DFT results

La2WO6(10-11) surface in P31c, No. 159 by DFT-r2SCAN => E_surf 1.00 J/m2
MnNi4Ga3 in R-3m, (0001) surface by DFT-r2SCAN => E_surf 1.53 J/m2
C40 VSi2(11-21) surface in P6_422, No. 181 by DFT-PBEsol => work function 4.47 eV [observed: VSi2 (P6222): work function 3.2 eV (298 K)]
HgPtSe in F-43m, No. 216 by r2SCAN+rVV10 => V/N 21.1 Å3/atom
Pr8Ni4O17 in C2, No. 5 by r2SCAN+U (remark: 4f moments left out; the magnetic order is undecided) => net magnetization 0.21 Bohr magnetons per atom
ordered InSb0.25P0.75 in P-4m2, No. 115, start: r²SCAN, carriers: holes by G0W0@r2SCAN => mh* (G0W0, lightest direction) 0.20 m0, mh* (G0W0, heaviest direction) 0.75 m0, assured DOS mass md* for holes from G₀W₀ 0.26 m0, p-type Fermi surface complexity factor Nv*K* from G0W0 1.0, assured hole complexity factor (G0W0) 1.0
Zr5Al2SiN in Cc, No. 9 by DFT-r2SCAN => V/N 17.9 Å3/atom
ordered Cd0.5Zn0.5S in R3m, No. 160, gap: G0W0 by MPB, on r2SCAN with the gap of G0W0@r2SCAN => short-wavelength limit of anomalous group-velocity dispersion in a waveguide 724 nm
Y3SiC in Pm-3m, No. 221 by DFT-r2SCAN => bulk modulus B 90 GPa
La3RhO7 in Cmcm, No. 63 by DFT-r2SCAN (remark: the magnetic order is undecided) => net magnetization 0.18 Bohr magnetons per atom
MgAl3GeN5 in P2_1, No. 4 by DFT-r2SCAN => computed electronic band gap 4.13 eV
InAlTe2 in R3m by DFT-r2SCAN => density ρ 4.72 g/cm³, formation energy with respect to competing phases 13 meV atom⁻¹, atomisation energy per atom 3.10 eV atom⁻¹
K2NaTeSe2Cl in Amm2, No. 38 by r2SCAN+rVV10 => density ρ 3.34 g/cm³, formation energy with respect to competing phases 54 meV atom⁻¹, atomisation energy per atom 3.00 eV atom⁻¹
ordered K0.5Na0.5O in P6_3/mmc, No. 194 by HSE06, on the structure from B3LYP, of the electrons alone, at long wavelengths => index of refraction calculated with HSE06 1.517, HSE06 birefringence 0.143
LuYPd4Ag4 in Amm2 by DFT-r2SCAN => elastic shear modulus 51 GPa, elastic modulus 133 GPa
Ca3WO6 in P21/c by r2SCANh => formation energy per atom -3.05 eV atom⁻¹ [observed: formation enthalpy -2930.5 kJ/mol (298 K)]
GaGeSe(0001) surface in P-3m1, No. 164 by r2SCAN+D4 => valence band maximum below the vacuum level 5.04 eV
MnBeB3 in P2/m, No. 10 by DFT-r2SCAN (remark: the magnetic order is undecided) => net magnetization 0.01 Bohr magnetons per atom
Ba2Si3O8 in P21, (102) surface by DFT-r2SCAN => valence band maximum below the vacuum level 3.91 eV
ZrSn2O6 in P-31m, No. 162 by DFT-r2SCAN => net magnetization 0.00 Bohr magnetons per atom
SiBCP in R3m, No. 160 by DFT-r2SCAN => density ρ 3.02 g/cm³, formation energy with respect to competing phases 117 meV atom⁻¹, atomisation energy per atom 5.74 eV atom⁻¹
rhombohedral Sb in R-3m, No. 166 by optB86b-vdW => formation energy per atom 0.00 eV atom⁻¹ [observed: Sb (amorphous, IV, explosive): formation enthalpy 2.54 kcal/mol, or 0.11 eV/atom (298 K, relative to crystalline Sb III)]
Ge5Si3S16 in P1 by optB86b-vdW => formation energy per atom -0.45 eV atom⁻¹
Sc6Fe16Ga7Si in Fm-3m, No. 225 by DFT-r2SCAN => formation energy per atom -0.21 eV atom⁻¹
Al3VO6 in R3, No. 146 by r2SCAN+U => bulk modulus B 246 GPa
DyGaSn in P6_3/mmc, No. 194 by DFT-r2SCAN (remark: 4f moments left out) => net magnetization 0.00 Bohr magnetons per atom
K2CuZnSb2 in P-6m2, No. 187 by r2SCAN+rVV10 => formation energy per atom -0.36 eV atom⁻¹
VW3 in Fm-3m, No. 225 by G0W0@r2SCAN => excited-electron lifetime at 2 eV from one-shot GW 16.4 fs, mean free path for inelastic scattering of 2 eV electrons at the G0W0 level 9.0 nm, mean free path for inelastic scattering of 5 eV electrons at the G0W0 level 1.1 nm, G0W0 quasiparticle lifetime of holes 2 eV below the Fermi level 10.2 fs, G0W0 hole inelastic mean free path at 2 eV 4.1 nm
AgAuSiSe3 in Cc, No. 9 by DFT-HSE06 => computed electronic band gap 2.16 eV
chalcopyrite-type ZnSiP2, temperature: 300, grain: 20 by Boltzmann equation in r2SCAN => average κL at 300 K (BTE, r2SCAN) 27.74 W/m·K, lowest principal lattice thermal conductivity at 300 K from the phonon Boltzmann equation with r2SCAN force constants 27.63 W/m·K, κL anisotropy (max/min) at 300 K from the r²SCAN phonon BTE 1.01, average relative linewidth ⟨Γ/ω⟩ at 300 K from the r2SCAN phonon Boltzmann equation 0.62 %, relative coherence contribution to the lattice thermal conductivity at 300 K (BTE, r2SCAN) 0.58 %, average lattice thermal conductivity at 300 K for a grain size of 20 nm (r2SCAN) 3.49 W/m·K
Bi2CoFeO6 in R3, No. 146 by DFT-HSE06 => computed electronic band gap 2.98 eV
Ta3Os in Pm-3n, No. 223 by DFT-r2SCAN => net magnetization 0.00 Bohr magnetons per atom